{"formula": "C10H12CdN4O4 (01-1) surface", "sg": "P-1, no. 2", "case": "H termination above N, H, H, CNH (out of CONH), C, H, 2 C (out of C3O), 2 H, C3O, CON (out of CONH), H and N, from the bulk band edges", "xc": "r2SCAN+rVV10", "IP [eV]": 5.41}
{"formula": "V2WO8", "sg": "Cm", "case": "Si on V's site, site 2a at 0.38 0 0.21", "xc": "r2SCAN with HSE06 band edges", "remark": "further charges may be stable", "unpaired electron number in the q = +3 state": 0.00, "unpaired electron number in the q = +2 state": 1, "unpaired electron number in the q = 0 state": 1, "unpaired electron number in the q = -1 state": 0.00}
{"formula": "Ba6Ni5O15 (01-12) surface", "sg": "R32, no. 155", "case": "O (out of BaO) termination above O, Ni, O, 2 Ba (out of Ba2O) and 2 O", "xc": "r2SCAN+U", "local moment on the nickel atoms nearest the surface [μB]": 1.10}
{"formula": "RuRhGa2", "sg": "Fm-3m", "case": "(111) surface, ending in half a plane of Rh over Ga", "xc": "r²SCAN", "outward displacement of the outermost Rh atoms relative to the slab centre [Å]": -0.27}
{"formula": "RbPrTe4 (101) surface", "sg": "P4/nbm, no. 125", "case": "Te termination above Te and RbPr", "xc": "r2SCAN+rVV10", "remark": "4f levels left out", "unoccupied surface-state position below the conduction band edge [eV]": 0.20, "mean in-plane tensile surface stress [N/m]": 0.0}
{"formula": "BaInGaF6", "sg": "P3m1, no. 156", "case": "point defect O_F, Wyckoff 3d, x = 0.83, y = 0.17, z = 0.47, most favourable chemical potentials for this defect", "xc": "r2SCAN with HSE06 band edges", "ΔHf (EF = E_VBM + Eg/2) [eV]": 0.61}
{"formula": "TaRuAs", "sg": "F-43m", "case": "interstitial H", "xc": "r2SCAN with HSE06 band edges", "(+1/−1) thermodynamic transition level above the valence band edge [eV]": 1.22, "(+1/−1) thermodynamic transition level below the conduction band edge [eV]": 0.11}
{"formula": "Ga3AlN4", "sg": "Cm, no. 8", "case": "point defect C_N, Wyck. 2a, frac. coords. 0.44 0 0.77", "xc": "r2SCAN with HSE06 band edges", "(0/−1) thermodynamic transition level above the valence band edge [eV]": 1.22, "(0/−1) thermodynamic transition level below the conduction band edge [eV]": 2.50}
{"formula": "La2Ti3O9 (31-1) surface", "sg": "C2/m, no. 12", "case": "Ti3O6 termination above La2O3, from the bulk band edges", "xc": "HSE", "conduction band minimum below the vacuum level [eV]": 3.70}
{"formula": "AuOF", "sg": "R-3, no. 148", "case": "point defect V_F", "xc": "HSE", "(+1/0) thermodynamic transition level above the valence band edge [eV]": 1.25, "(+1/0) thermodynamic transition level below the conduction band edge [eV]": 1.98, "(0/−1) thermodynamic transition level above the valence band edge [eV]": 2.84, "(0/−1) thermodynamic transition level below the conduction band edge [eV]": 0.39}
{"formula": "CdSb-type ZnSb", "case": "point defect C_Sb, optimal growth conditions for forming the defect", "xc": "r2SCAN with HSE06 band edges", "ΔHf (EF = E_VBM + Eg/2) [eV]": 2.92}
{"formula": "Y2Pd (100) surface", "sg": "Pnma, no. 62", "case": "Y termination above Pd and, on the other side, Y termination above Y", "xc": "r²SCAN", "averaged surface energy E_surf [J/m2]": 1.21, "mean tensile surface stress averaged over in-plane directions [N/m]": 1.6}